With PBEsol, we obtain for the (110) face of tetragonal hafnium silicate (space group I4_1/amd) (film thickness 9.4 Å) a valence band maximum below the vacuum level of 7.92 eV.

Calculations on a 2D sheet of hexagonal boron nitride (space group P-6m2) (5 ML) with LDA yield a valence band maximum below the vacuum level of 6.03 eV.

With WC, we obtain for the (010) face of orthorhombic TiGeO4 (space group Cmmm) (film thickness 13.0 Å) a valence band maximum below the vacuum level of 7.75 eV.

Calculations on the (110) face of tetragonal Mg3Zn2O5 (space group I4/mmm) (film thickness 6.4 Å) with PBE yield a valence band maximum below the vacuum level of 5.05 eV.

Calculations on a 2D sheet of monoclinic MoWS4 (space group C2/m) (1L nanosheet) with PBE+D3(BJ) yield a valence band maximum below the vacuum level of 5.77 eV.

With HSE06@PBE, we obtain for the (11-20) surface of wurtzite CdSe (space group P63mc) (4.3 Å film) a valence band maximum below the vacuum level of 6.45 eV. As measured, CdSe (wurtzite, P63mc) has an ionisation energy of 6.62 eV (photothreshold).

Calculations on a 2D sheet of monoclinic WMoTe4 (space group C2/m) (1L nanosheet) with LDA yield a valence band maximum below the vacuum level of 5.11 eV.

Calculations on the (110) face of B3 aluminum antimonide (film thickness 15.2 Å) with WC yield a valence band maximum below the vacuum level of 4.87 eV. Experimentally, it has an ionisation energy of 5.22 eV (single crystal, (110) face, 2e+17 carriers per cm³, 300 K, p-type, photoemission threshold).

With SCAN, we obtain for the (110) face of orthorhombic InGa2N3 (space group Cmc2_1) (film thickness 9.9 Å) a valence band maximum below the vacuum level of 5.71 eV.

With LDA, we obtain for the (110) face of rock salt calcium selenide (space group Fm-3m) (film thickness 10.5 Å) a valence band maximum below the vacuum level of 4.43 eV.

With HSE06@PBE, we obtain for the (100) surface of InGa2P2As (space group Imm2) (4.0 Å film) a valence band maximum below the vacuum level of 5.81 eV.

With HSE06, we obtain for a 2D sheet of tetragonal PbZnO2 (space group P4mm) (1L nanosheet) (remark: doubtful) a valence band maximum below the vacuum level of 4.92 eV.

With PBE+D3(BJ), we obtain for a 2D sheet of 14H-cadmium iodide (space group P3m1) (3 ML) a valence band maximum below the vacuum level of 6.24 eV.

With PBEsol, we obtain for the (110) surface of Pb2MgSeTe2 (space group I4mm) (6.3 Å film) a valence band maximum below the vacuum level of 4.70 eV.

With LDA, we obtain for a 2D sheet of monoclinic WMoS2Se2 (space group Pm) (2 ML) (remark: doubtful) a valence band maximum below the vacuum level of 6.01 eV.

With r2SCAN, we obtain for a 2D sheet of orthorhombic CdSn3O4 (space group Amm2) (1L nanosheet) (remark: doubtful) a valence band maximum below the vacuum level of 5.44 eV.

Calculations on a slab model of the (110) surface of calcium telluride (thickness ≈ 9 Å, Mg substituted for the outermost Ca) with PBEsol yield a valence band maximum below the vacuum level of 5.09 eV.

With PBE, we obtain for the (010) face of orthorhombic Ga2AlPAs2 (space group Imm2) (film thickness 12.0 Å) a valence band maximum below the vacuum level of 5.13 eV.

With BLYP, we obtain for a 2D sheet of HfSnN2Cl2 a valence band maximum below the vacuum level of 7.01 eV.

With PBEsol, we obtain for a sheet of 2H-MoTe2 (space group P63/mmc) (1 layer) a valence band maximum below the vacuum level of 4.94 eV. Experiment gives MoTe2 (P63/mmc) an ionisation energy of 4.9 eV ((0001) face, photoemission).

With revPBE+D3(BJ), we obtain for the (001) surface of cubic Na3SbSe4 (space group I-43m) (7.4 Å film) a valence band maximum below the vacuum level of 6.02 eV.

With r2SCAN, we obtain for the (110) face of rock salt rubidium hydride (space group Fm-3m) (film thickness 12.6 Å) a valence band maximum below the vacuum level of 3.31 eV.

With PBEsol, we obtain for the (010) surface of LiBO2 (space group P21/c) (8.7 Å film) a valence band maximum below the vacuum level of 6.41 eV.

Calculations on the (11-20) face of rhombohedral magnesium tin nitride (space group R3m) (film thickness 6.8 Å) with PBEsol yield a valence band maximum below the vacuum level of 5.12 eV.

Calculations on the (11-20) face of rhombohedral RbLuOS (space group R3m) (film thickness 3.7 Å) with PBE yield a valence band maximum below the vacuum level of 4.80 eV.

With r2SCAN, we obtain for the (11-20) face of rhombohedral Al2NP (space group R3m) (film thickness 8.7 Å) a valence band maximum below the vacuum level of 5.22 eV.

Calculations on the (10-10) face of trigonal Cd3MgZn2O6 (space group P31m) (film thickness 10.1 Å) with r2SCAN+D4 yield a valence band maximum below the vacuum level of 5.94 eV.

Calculations on a sheet of YBiO2Cl2 with PBEsol yield a valence band maximum below the vacuum level of 6.92 eV.

With PW91, we obtain for the (100) face of monoclinic Pb5Se3Te2 (space group C2/m) (film thickness 19.4 Å) a valence band maximum below the vacuum level of 4.72 eV.

Calculations on the (110) face of germanium-IV (H-terminated 9.7 Å slab) with LDA yield a valence band maximum below the vacuum level of 3.92 eV.

With r2SCAN, we obtain for the (010) face of monoclinic Cd3ZnTe4 (space group Cm) (film thickness 6.8 Å) a valence band maximum below the vacuum level of 5.66 eV.

Calculations on the (100) face of orthorhombic GaAlAs2 (space group Pmn2_1) (film thickness 12.2 Å) with r2SCAN yield a valence band maximum below the vacuum level of 5.40 eV.